First-principles data

Ba4BiO6 in R-3c, -1.2% biaxial strain in the (10-10) plane; hybrid DFT (HSE06); electronic DOS in a window of about ±0.4 eV centered on the Fermi energy: 0.227 states/eV per atom; strain energy per atom: 2.423 meV atom⁻¹; direction-averaged in-plane stress σ_ip (positive for tension): -1.760 GPa
L12 TiPd3, -1.2% biaxial strain in the (111) plane; MEAM (force field); strain energy per atom: 4.126 meV atom⁻¹; direction-averaged in-plane stress σ_ip (positive for tension): -3.813 GPa
CoNi5 in P4/mmm, +1% biaxial strain in the (001) plane; AM05; electronic DOS in a window of about ±0.2 eV centered on the Fermi energy: 1.435 states/eV per atom; spin polarization around the Fermi energy: -76.42 %; largest local spin magnetic moment μ_spin: 1.633 μ_B
rhombohedral Y2SiSe in R-3m, No. 166; DFT (PBEsol); electronic DOS in a window of about ±0.2 eV centered on the Fermi energy: 0.263 states/eV per atom; average Fermi velocity: 4.645 10⁵ m/s; Voigt–Reuss–Hill shear modulus: 41.96 GPa; aggregate Young's modulus Y (VRH): 105.7 GPa; elastic constant C11: 119.2 GPa; elastic constant C12: 44.31 GPa
monoclinic Mg2CuHg3O6 in C2/m, No. 12; PBEsol+SOC; electronic DOS in a window of about ±0.4 eV centered on the Fermi energy: 0.243 states/eV per atom; largest local spin magnetic moment μ_spin: 0.594 μ_B; maximum magnitude of the site-projected orbital moment: 0.070 μ_B
rhombohedral KInBa2Br6 in R3, No. 146; DFT (r2SCAN); E_f: -2.12 eV atom⁻¹
monoclinic ordered Sc4CNSe1.5S0.5 in C2/m, No. 12, -4.5% biaxial strain in the (001) plane; DFT (r2SCAN); electronic DOS in a window of about ±0.4 eV centered on the Fermi energy: 0.248 states/eV per atom; strain energy per atom: 63.15 meV atom⁻¹; direction-averaged in-plane stress σ_ip (positive for tension): -15.19 GPa
rhombohedral Hf5C4O in R-3m, No. 166, -1% uniaxial strain along [11-20]; HSE12; calculated energy band gap: 0.00 eV